{"formula": "ScPt2In", "sg": "Cmcm", "xc": "r2SCAN", "ε2^inter(3 eV)": 12, "ε2^inter(5 eV)": 11}
{"formula": "Sc5GeTe4", "sg": "I4/m", "xc": "r2SCAN", "mean atoms-in-molecules (AIM) charge on Sc [e]": 1.55, "mean atoms-in-molecules (AIM) charge on Ge [e]": -2.09, "mean atoms-in-molecules (AIM) charge on Te [e]": -1.41}
{"formula": "K4AuHCl2", "sg": "P2/m", "xc": "r2SCAN+rVV10", "E(VB) − E(VB−1) [eV]": 0.51}
{"formula": "Sc2Ag", "sg": "Pnma, orthorhombic", "xc": "r2SCAN", "stiffness coefficient c11 [GPa]": 93.3, "stiffness coefficient c12 [GPa]": 50.7, "stiffness coefficient c13 [GPa]": 60.1, "stiffness coefficient c22 [GPa]": 125, "stiffness coefficient c23 [GPa]": 58.2, "stiffness coefficient c33 [GPa]": 127}
{"formula": "NaIn2UI6", "sg": "R3, rhombohedral", "xc": "r2SCAN+U shifted to the HSE06 gap", "RI at 589 nm (polarization ⊥ c)": 2.22, "index of refraction along c at a wavelength of 589 nm": 2.18}
{"formula": "RbKMg2Sb2", "sg": "P4mm, tetragonal", "xc": "HSE06", "theoretical Eg [eV]": 1.76}
{"formula": "Zr2Ru5ZnB2", "sg": "P4/mbm, tetragonal", "xc": "r2SCAN", "CIELAB lightness L*": 74, "a* value": 3, "colour coordinate b*": -4, "CIELAB chroma C*": 5}
{"formula": "Cs2CoS2", "sg": "Ibam, orthorhombic", "xc": "r2SCAN+rVV10", "electron DOS mass mde [mₑ]": 6.1, "effective density of states for electrons at T = 300 K [cm^-3]": 3.8e+20, "gap to the next-higher conduction band in the same spin channel [eV]": 0.00, "hole effective mass mp* [mₑ]": 3.8, "mh* (DOS) [mₑ]": 7.2, "300 K effective density of valence-band states NV [cm^-3]": 4.8e+20}
{"formula": "C7H5N4Tl", "sg": "C2/c, monoclinic", "xc": "r2SCAN+rVV10", "per-atom electron population of the occupied Tl(6s) states": 1.9, "normalized first moment of the occupied Tl 6s projected density of states about the VBM [eV]": -2.79, "per-atom electron population of the occupied Tl(6p) states": 0.6, "normalized first moment of the occupied Tl 6p projected density of states about the VBM [eV]": -3.38, "per-atom electron population of the occupied C(2p) states": 2.8, "normalized first moment of the occupied C 2p projected density of states about the VBM [eV]": -4.52}
{"formula": "Y5Mg3", "sg": "P4/mmm, tetragonal", "xc": "r2SCAN", "average Bader volume per Y atom [Å³]": 26.8, "average Bader volume per Mg atom [Å³]": 32.1}
{"formula": "K3Ca2HgF9", "sg": "P-3m1, trigonal", "xc": "HSE06", "theoretical smallest valence-to-conduction band separation at the same k-point [eV]": 5.67, "theoretical energy gap including spin-orbit interaction [eV]": 5.48, "theoretical minimum direct band gap with spin-orbit coupling [eV]": 5.54}
{"formula": "SrCaZnSi3", "sg": "Fmmm, orthorhombic", "xc": "r2SCAN", "dNN(Zn–Si) [Å]": 2.34, "dNN(Sr–Si) [Å]": 3.26, "dNN(Ca–Si) [Å]": 3.27}
{"formula": "CsGd2CuS4", "sg": "Cmcm, orthorhombic", "xc": "r2SCAN+rVV10", "magnitude of CQ(Gd) [MHz]": 79.2, "maximum gadolinium nuclear quadrupole resonance (NQR) frequency [MHz]": 39.6, "main component Vzz of the EFG tensor at Cu [×10²¹ V/m²]": -2.92, "EFG asymmetry (Cu)": 0.38, "magnitude of CQ(Cu) [MHz]": 15.5, "maximum copper nuclear quadrupole resonance (NQR) frequency [MHz]": 7.94}
{"formula": "IrTe2Br", "sg": "R3m, rhombohedral", "xc": "HSE06", "theoretical smallest valence-to-conduction band separation at the same k-point [eV]": 1.83, "theoretical energy gap including spin-orbit interaction [eV]": 0.50, "theoretical minimum direct band gap with spin-orbit coupling [eV]": 1.42}
{"formula": "CdP4", "sg": "P21/c, monoclinic", "xc": "r2SCAN", "bulk/shear modulus ratio": 1.98, "longitudinal wave speed cL [km/s]": 5.32, "S-wave velocity VS [km/s]": 2.92, "Debye velocity [km/s]": 3.26, "Debye temperature [K]": 353, "lower limit of lattice thermal conductivity [W/m-K]": 0.82}
{"formula": "Y3CBi", "sg": "Cmmm, orthorhombic", "xc": "r2SCAN", "ωp [eV]": 2.76, "√⟨v_F²⟩ [×10⁵ m/s]": 3.73, "product of resistivity and mean free path [×10⁻¹⁶ Ω m²]": 25.4, "smallest intraband plasma frequency [eV]": 2.25, "maximum Drude plasma frequency [eV]": 3.10, "product of resistivity and electron mean free path along the most favourable axis [×10⁻¹⁶ Ω m²]": 20.4}